Computed values

r2SCAN predicts that a Ni3Rh4(103) slab (I4/mmm) has a surface energy γ of 2.3 J/m^2.
r2SCAN predicts that a Zr5S2(100) slab (C2/c) has a surface energy γ of 1.5 J/m^2.
r2SCAN gives a K3HP2O6F2(22-1) slab (Cc) a surface energy γ of 0.3 J/m^2.
r2SCAN predicts that a Mg5SeS4(201) slab (C2/m) has a surface energy γ of 0.6 J/m^2.
r2SCAN predicts that an antifluorite Mg2Si(331) slab has a surface energy γ of 0.8 J/m^2.
r2SCAN predicts that the (100) surface of Ca5Sb3O (I4/mcm) has a surface energy γ of 0.6 J/m^2.
r2SCAN gives the (112) surface of Gd2Co2Al (Immm) a surface energy γ of 1.2 J/m^2.
r2SCAN gives an YPd4Au3(221) slab (Pmma) a surface energy γ of 1.3 J/m^2.
r²SCAN+rVV10 predicts that the (311) surface of ZnRh2O4 (Fd-3m) has a surface energy γ of 2.1 J/m^2.
r2SCAN gives a FeCoSi(012) slab (Pnma) a surface energy γ of 1.9 J/m^2.
r²SCAN+rVV10 predicts that a Ga2SnGeSe6(130) slab (Fdd2) has a surface energy γ of 0.4 J/m^2.
PBEsol predicts that a La3Ge(201) slab (P4_2/n) has a surface energy γ of 1.0 J/m^2.
r2SCAN gives a Li2CdGeSe4(110) slab (I-4) a surface energy γ of 0.5 J/m^2.
r2SCAN predicts that a L21 Co2TiGe(111) slab has a surface energy γ of 2.5 J/m^2.
r2SCAN predicts that a Li2NiGe2(001) slab (P4/mbm) (spin polarisation off) has a surface energy γ of 0.8 J/m^2.
PBEsol predicts that the (210) surface of CaNbO3 (Pnma) has a surface energy γ of 1.4 J/m^2.
r2SCAN predicts that a pyrochlore La2Hf2O7(331) slab (remark: may be polar) has a surface energy γ of 1.4 J/m^2.
r2SCAN predicts that the (001) surface of AlI3 (C2/m) has a surface energy γ of 0.0 J/m^2.
r2SCAN predicts that an ErMg3Ni8(01-12) slab (R3m) (spin polarisation off) has a surface energy γ of 1.9 J/m^2.
r2SCAN gives the (110) surface of MnSn (P4/nmm) a surface energy γ of 0.6 J/m^2.
r²SCAN+U predicts that the (111) surface of Mn2GeO4 (Pbam) has a surface energy γ of 1.0 J/m^2.
r2SCAN gives a ZrCuSiAs(112) slab (P4/nmm) a surface energy γ of 1.4 J/m^2.
r²SCAN+rVV10 gives the (110) surface of Rb5TlSe4 (Pmmn) a surface energy γ of 0.3 J/m^2.
r²SCAN+rVV10 predicts that the (111) surface of C6O2F4 (P21/c) has a surface energy γ of 0.2 J/m^2.
r2SCAN gives a SrCa2Sb2(10-11) slab (P-3m1) a surface energy γ of 0.5 J/m^2.
r2SCAN predicts that the (11-23) surface of Ir2Ge3 (R-3c) has a surface energy γ of 1.2 J/m^2.
r2SCAN gives a 19H-SiC(01-12) slab (remark: may be polar) a surface energy γ of 3.6 J/m^2. When SiC (phase not stated) is measured, the mean surface energy is 2.8 J/m² (ceramic).
r2SCAN predicts that the (10-11) surface of RuIr (P-6m2) has a surface energy γ of 2.9 J/m^2.
r2SCAN predicts that a ScMn2B2(114) slab (I4/mmm) has a surface energy γ of 2.6 J/m^2.
r2SCAN predicts that the (30-31) surface of ScFe3B2 (P6/mmm) has a surface energy γ of 2.7 J/m^2.
r2SCAN predicts that a SmMoFe11(010) slab (Imm2) has a surface energy γ of 2.2 J/m^2.
r²SCAN+U gives a MgFeCrO4(001) slab (Imma) (remark: may be polar) a surface energy γ of 1.6 J/m^2.